Calculations on V substituting for Ga in zinc-blende GaSb [F-43m] (1 in 16) with HSE06 yield a calculated maximum bandgap in the neighbourhood of the Fermi energy of 0.900 eV, a calculated occupied-unoccupied gap of 0.900 eV, a net spin magnetisation per cell of 2 μ_B and a maximum local spin moment of 2.191 μ_B. In the lab, undoped GaSb (cubic, F-43m) shows a band gap of 0.72 eV (300 K).
Calculations on Al4Au5RhFe2 [I4/mmm, #139] with PBEsol+DMFT yield a long-time d-shell moment in the paramagnet (maximum over sites) of 2.580 μ_B and a largest instantaneous d-shell moment m_inst of 2.737 μ_B.
With GGA-PBEsol, we obtain for SrBa2Cl6 [P-62m, #189] a formation energy of -2.62 eV/atom.
Calculations on GaAlCu4Au2Mg8 [P2/m, #10] with SOGGA (remark: doubtful: it includes the strain energy of another functional's geometry) yield a Mg4AuCu2Ga–Mg4AuCu2Al mixing energy (R-3m endmembers as reference) of -0.300 meV atom⁻¹.
With HSE06, we obtain for the InMgSrBa (110) surface [F-43m, #216] (8.8 Å thick) a calculated E_gap of 0.00 eV.
With GGA-PBEsol, we obtain for the TiCaF6 (001) surface [Fm-3m, #225] (8.2 Å thick) an ionization energy of 9.53 eV.
With GGA-PBEsol, we obtain for the Fe_Si defect in ZnSiO3 [Ibam, #72] (site fraction 1/8) a net spin magnetisation per cell of 4 μ_B and a maximum local spin moment of 2.908 μ_B.
With r²SCAN, we obtain for the neutral Sb_Ga defect (site 4 of 5) in AlGa5InSb7 [Cm, #8] (28 atoms per supercell, pure elements as reference) a formation energy E_f of 2.03 eV.
Calculations on a neutral La vacancy in LaPd6Bi [P4/mmm] (32-atom cell, from the pure elements) with PET-OMAD-S (machine-learned potential) yield a formation energy E_f of 4.07 eV.
With r2SCAN+rVV10, we obtain for the Fe_Bi defect (site 1 of 2) in Bi3La4Te [I4/mmm, #139] (site fraction 1/12) a D(E) averaged from about 0.4 eV below to about 0.4 eV above EF of 0.325 states/eV per atom.
Calculations on the (110) surface of TiTaWAl [P4mm] (11.5 Å film) with GGA-PBEsol yield a specific surface energy of 2.49 J/m2.
With r²SCAN, we obtain for the neutral Ba_i defect in IrScBa2O6 [Fm-3m, #225] (30 atoms per supercell, pure elements as reference) a formation energy E_f of 7.53 eV.
Calculations on the neutral Va_O defect (next to 2 Fe) in Cu4FeLa4BaO13 [P4/m, #83] (cell size N_atoms = 46) with GGA-PBEsol yield a D(E) averaged from about 0.4 eV below to about 0.4 eV above EF of 0.244 states/eV per atom, a spin polarisation in the vicinity of the Fermi level of -25.77 % and a maximum local spin moment of 2.828 μ_B.
Calculations on the Na_Mg defect in calcium titanate-type Al2MgO4 (site fraction 1/6) with RS-DDH yield a calculated maximum bandgap in the neighbourhood of the Fermi energy of 5.885 eV, a calculated occupied-unoccupied gap of 1.511 eV, a net spin magnetisation per cell of 1 μ_B and a maximum local spin moment of 0.359 μ_B.
Calculations on the W_In defect in tetragonal InAgSe2 (site fraction 1/8) with HSE06 (remark: doubtful: the moment doesn't fit the electron count, so bands are partly filled on this k-mesh) yield a calculated maximum bandgap in the neighbourhood of the Fermi energy of 0.522 eV, a calculated occupied-unoccupied gap of 0.000 eV, a net spin magnetisation per cell of 1.25 μ_B and a maximum local spin moment of 0.841 μ_B. In experiments on undoped InAgSe2 (chalcopyrite, I-42d), the band gap is 1.24 eV (direct).
With GGA-PBEsol, we obtain for the Mo_Fe defect (next to 4 Fe and 8 Ni) in Ni2PdPt2Fe5 [P4mm, #99] (20% Mo-doped) a D(E) averaged from about 0.4 eV below to about 0.4 eV above EF of 0.883 states/eV per atom, a spin polarisation in the vicinity of the Fermi level of -29.50 %, a net spin magnetisation per cell of 12.82 μ_B and a maximum local spin moment of 2.831 μ_B.
With MACE-MPA-0 (machine-learned potential), we obtain for the S_Cl defect (4-fold site) in CdKCl3 [Imma, #74] (site fraction 1/18) a substitution energy E_sub of 2.39 eV.
With HSE06, we obtain for Zn3Cd2SeSTe3 [Cm, #8] (remark: doubtful: it includes the strain energy of another functional's geometry) a Cd2Zn3S2Te3–Cd2Zn3Se2Te3 mixing energy (R3m endmembers as reference) of -0.078 meV atom⁻¹.
With r2SCAN+D3(BJ), we obtain for the neutral Va_Ca defect in ZrCaF6 [Cmme, #67] (cell size N_atoms = 32) a net spin magnetisation per cell of 2 μ_B and a maximum local spin moment of 0.473 μ_B.
With OFR2, we obtain for the P_O defect (site 3 of 8) in triclinic TaBiO4 (site fraction 1/16) a net spin magnetisation per cell of 1 μ_B and a maximum local spin moment of 0.360 μ_B.
With HSE06, we obtain for Ga4CoCa [P2_1/m, #11] a D(E) averaged from about 0.4 eV below to about 0.4 eV above EF of 0.386 states/eV per atom.
With HISS, we obtain for the Cu5AgPt4 (101) surface [P4/mmm, #123] (8.1 Å thick) a calculated E_gap of 0.00 eV.
With GAM, we obtain for the Bi_Sn defect in SnHgCu2Te4 [I-42m, #121] (site fraction 1/4) a substitution energy E_sub of 0.60 eV.
Calculations on the Sn_Al defect (site 3 of 3) in Al5Sc4Ba [P4/mmm, #123] (site fraction 1/20) with r²SCAN yield a substitution energy E_sub of 0.05 eV.